DFT results

When P substituting for Se (site 3 of 5) in Cd7ZnSe5Te3 [P3m1] (1 in 15) is calculated with PBEsol, the ΔE<sub>sub</sub> is 1.7 eV.
We ran PET-OMat-S+D3(BJ) (machine-learned potential) on a neutral Mg vacancy in MgAg2SiS4 [I-42m] (32-atom cell, from the pure elements) and found that its energy of formation is 3.9 eV.
When PtPd<sub>3</sub>Ni<sub>4</sub> [I4/mmm, no. 139] is calculated with r2SCAN, the net spin moment is 0.6 μB/atom.
We ran r2SCAN on Zr<sub>2</sub>AgAl [P4/mmm, no. 123] and found that its length of lattice vector a is 3.065 Å and its cell length c is 8.247 Å.
We ran rVV10 on a 2D sheet of orthorhombic CdSnSCl₂ [Cmcm] (thickness of 2 layers) and found that its hole effective mass m<sub>h</sub>* harmonically averaged over directions is 3.209 mₑ.
We ran HSE06 on SiO<sub>2</sub> (silicon(IV) oxide) [P1, no. 1] and found that its length of lattice vector a is 4.920 Å, its b-axis length is 7.096 Å and its cell length c is 7.093 Å.
When BaAuSbSe<sub>3</sub> [P2<sub>1</sub>/m, no. 11] is calculated with PBEsol, the density of states N(E) averaged over approximately E<sub>F</sub> ± 0.4 eV is 0.115 states/eV per atom, the Voigt–Reuss–Hill shear modulus is 16.98 GPa, the Hill-averaged Young's modulus is 45.08 GPa, the Poisson's ratio (Voigt–Reuss–Hill average) is 0.328, the polycrystalline longitudinal elastic wave velocity v<sub>l</sub> is 3.025 km s⁻¹ and the transverse sound velocity v<sub>t</sub> of the polycrystalline aggregate is 1.532 km s⁻¹.
When Br substituting for Se in Cu3NbSeTe3 [R3m] (1 in 4) is calculated with r2SCAN, the ΔE<sub>sub</sub> is 1.3 eV.
We ran HSE06 on the neutral N interstitial (N<sub>i</sub>) in TaP (tantalum monophosphide) [I4<sub>1</sub>md, no. 109] (36-atom cell) and found that its calculated occupied-unoccupied gap is 0.000 eV.
When Cd replacing Cu (Cd<sub>Cu</sub>) in C16 Al<sub>2</sub>Cu (6.25% Cd) is calculated with PBEsol, the density of states N(E) averaged over approximately E<sub>F</sub> ± 0.4 eV is 0.344 states/eV per atom.
We ran r2SCAN+rVV10 on ScNi<sub>2</sub>Al<sub>3</sub> [P6<sub>3</sub>/mmc, no. 194] and found that its density of states N(E) averaged over approximately E<sub>F</sub> ± 0.4 eV is 0.378 states/eV per atom.
When MnFe<sub>2</sub>Co<sub>2</sub> [P3m1, no. 156] is calculated with PBEsol, the length of lattice vector a is 2.437 Å and the cell length c is 19.42 Å.
We ran PBEsol on NbMnFeAl [F-43m] and found that its enthalpy of formation is -0.3 eV atom⁻¹.
When Ir replacing Ni (Ir<sub>Ni</sub>) in L12 MnNi<sub>3</sub> (1 in 24) is calculated with PBEsol, the density of states N(E) averaged over approximately E<sub>F</sub> ± 0.4 eV is 1.101 states/eV per atom, the electron spin polarization in an energy window around E<sub>F</sub> is 20.12 %, the total magnetic moment per cell is 34.82 μB and the largest on-site spin moment is 3.038 μB.
When a neutral vacant Mo site (Va<sub>Mo</sub>) (next to 2 S, 2 Se and 2 Te) in Mo<sub>3</sub>S<sub>3</sub>Se<sub>2</sub>Te [P1, no. 1] (36-atom cell) is calculated with r2SCAN+rVV10, the total magnetic moment per cell is 2 μB and the largest on-site spin moment is 0.312 μB.
When the (001) surface of CuSn2 [Pnma] (17.6 Å film) is calculated with r2SCAN, the density of states N(E) averaged over approximately E<sub>F</sub> ± 0.2 eV is 0.374 states/eV per atom.